{"formula": "Ni4Sc3As4", "sg": "Immm", "xc": "r2SCAN", "interband imaginary permittivity ε″ at 0.5 eV": 25, "interband imaginary permittivity ε″ at 0.75 eV": 27, "interband imaginary permittivity ε″ at 1 eV": 22, "interband imaginary permittivity ε″ at 1.25 eV": 21, "interband imaginary permittivity ε″ at 1.5 eV": 19, "interband imaginary permittivity ε″ at 2 eV": 19}
{"formula": "RbPt2S3", "sg": "P-3m1", "xc": "r²SCAN+rVV10", "closest Pt–S contact distance [Å]": 2.34, "closest Rb–S contact distance [Å]": 3.37}
{"formula": "Ga5Mg2", "sg": "C2/m", "xc": "r2SCAN", "unscreened plasma frequency [eV]": 8.35, "vF,rms [×10⁵ m/s]": 12.1, "λ × ρ0 [×10⁻¹⁶ Ω m²]": 8.97, "ħω_p,min [eV]": 8.16, "maximum plasma frequency [eV]": 8.46, "figure of merit ρλ along the optimal transport axis [×10⁻¹⁶ Ω m²]": 8.64}
{"formula": "NpTb2N4", "sg": "Pbam", "xc": "r2SCAN", "DOS effective mass md* of the conduction band [m_0]": 2.8, "effective density of states for electrons at T = 300 K [cm⁻³]": 1.2e+20, "energy separation to the next conduction band of the same spin [eV]": 0.00, "effective hole mass [m_0]": 7.0, "m*_DOS,h [m_0]": 7.9, "hole effective density of states (Nv) at 300 K [cm⁻³]": 5.5e+20}